Simulation summary

Calculations on Pca2₁ ZrO₂ with 6.25% Si on the cation sites ((001) film, -2% epitaxial strain, one Zr₃₀Si₂O₆₄ SQS supercell) with DFT (LDA) (remark: not checked against measurements) yield an a lattice parameter of 5.132 Å, a b-axis lattice constant of 4.904 Å and a unit-cell edge c of 5.067 Å.
Calculations on polar o-HfO₂ with 6.25% of the cations replaced by Ca and 3.12% of the O sites left vacant as compensation ((111) film, 0% epitaxial strain, one Hf₃₀Ca₂O₆₂ SQS supercell) with DFT-PBEsol (remark: not checked against measurements) yield an a lattice parameter of 5.234 Å, a b-axis lattice constant of 5.023 Å and a unit-cell edge c of 5.087 Å.
Calculations on B32 LiZn with DFT-r2SCAN yield a unit-cell parameter a of 6.097 Å. As measured, it has a = 6.222 Å (NaTl type (B32)).
Calculations on wurtzite AlN with In on 25% of the cation sites (stress-free, one quasi-random Al36In12N48 cell) with DFT (LDA) (remark: not checked against measurements) yield an a lattice parameter of 3.187 Å and a unit-cell edge c of 5.131 Å.
Calculations on Pca2_1 Hf₀.₅Zr₀.₅O₂:(La,Gd) with 3.12% La and 3.12% Gd on the cation sublattice and 1.56% charge-compensating V_O on the O sublattice (no applied stress, one SQS realization with cell contents Hf₁₅Zr₁₅LaGdO₆₃) with DFT (LDA) (remark: not checked against measurements) yield an a lattice parameter of 5.216 Å, a b-axis lattice constant of 5.015 Å and a unit-cell edge c of 5.049 Å.
With DFT-PBEsol, we obtain for polar orthorhombic (Pca21) Hf0.5Zr0.5O2 with Pb on 6.25% of the cation sites and compensating vacancies on 3.12% of the O sites (stress-free, one quasi-random Hf15Zr15Pb2O62 cell) (remark: not checked against measurements) an a lattice parameter of 5.274 Å, a b-axis lattice constant of 5.026 Å and a unit-cell edge c of 5.093 Å.
With r2SCAN+rVV10, we obtain for ZnO (wurtzite), Li content 4.17% and In content 4.17% of cation sites (no applied stress, one SQS realization with cell contents Zn₄₄Li₂In₂O₄₈) (remark: not checked against measurements) an a lattice parameter of 3.237 Å and a unit-cell edge c of 5.196 Å.
Calculations on wurtzite Al0.67Sc0.33N with La on 16.7% of the cation sites (stress-free, one quasi-random Al24Sc16La8N48 cell) with r2SCAN+rVV10 (remark: not checked against measurements) yield an a lattice parameter of 3.417 Å and a unit-cell edge c of 5.159 Å.
With DFT-PBEsol, we obtain for zinc blende AlN with Be on 12.5% of the cation sites and Si on 12.5% of the cation sites (stress-free, one quasi-random Al36Be6Si6N48 cell) (remark: not checked against measurements) an a lattice parameter of 4.304 Å.
Calculations on Heusler Pd2ScAl (space group Fm-3m) with DFT-PBEsol (remark: the lattice has imaginary phonons at 295 K in one or more functionals) yield a unit-cell parameter a of 6.3041 Å.
With DFT-r2SCAN, we obtain for wurtzite Al₀.₆₇Sc₀.₃₃N alloyed with La at 2.08% of the cation sites (no applied stress, one SQS realization with cell contents Al₃₁Sc₁₆LaN₄₈) (remark: not checked against measurements) an a lattice parameter of 3.281 Å and a unit-cell edge c of 5.032 Å.
Calculations on Ca/Hf co-doped rocksalt AlN with 16.7% Ca and 16.7% Hf on the cation sites (no applied stress, one SQS realization with cell contents Al₃₂Ca₈Hf₈N₄₈) with DFT-PBEsol (remark: not checked against measurements) yield an a lattice parameter of 4.308 Å.
Calculations on In-doped, O-deficient anatase TiO₂ (4 In_Ti + 2 V_O in 8 f.u.) (lowest-energy configuration found, relaxed to zero stress, space group C2/m, parent anatase axes with a ≤ b) with r2SCAN+rVV10 (remark: not checked against measurements; the anatase cell is partly reconstructed) yield a unit cell parameter a of 3.592 Å, a b-axis length of 4.001 Å, a cell parameter along the c axis of 10.727 Å, a formula unit volume Vfu of 37.34 Å^3 and a maximum deviation from 90° of the angles between lattice vectors of 13.9 °.
Calculations on polar orthorhombic (Pca21) HfO2 with Al on 12.5% of the cation sites and F on 6.25% of the anion sites (stress-free, one quasi-random Hf28Al4O60F4 cell) with r2SCAN+rVV10 (remark: not checked against measurements; a more distorted form of the stress-free polar phase is lower) yield an a lattice parameter of 5.250 Å, a b-axis lattice constant of 4.968 Å and a unit-cell edge c of 5.034 Å.
With DFT-PBEsol, we obtain for polar o-ZrO₂ with 6.25% of the cations replaced by Sc and 1.56% of the O sites left vacant as compensation ((001) film, +3% epitaxial strain, one Zr₃₀Sc₂O₆₃ SQS supercell) (remark: not checked against measurements) an a lattice parameter of 5.404 Å, a b-axis lattice constant of 5.201 Å and a unit-cell edge c of 4.995 Å.
With DFT (LDA), we obtain for O-deficient orthorhombic Pca2_1 ZrO₂ with uncompensated vacancies on 1.56% of the O sites ((001) film under +2% biaxial epitaxial strain, Zr₃₂O₆₃ cell) (remark: not checked against measurements) an a lattice parameter of 5.317 Å, a b-axis lattice constant of 5.117 Å and a unit-cell edge c of 4.951 Å.